Computed values

an O vacancy with added 2 H near the interface of monoclinic HfO2(001) on amorphous SiO2, 2.0 Å into the amorphous SiO2 from interface 1 by hybrid DFT (HSE06) (remark: one site in one model; not checked against measurements) -> binding energy (positive if bound) relative to 2 separate atoms of interstitial H 3.2 Å into the amorphous SiO2 (Fermi level at mid-gap of monoclinic HfO2) -1.53 eV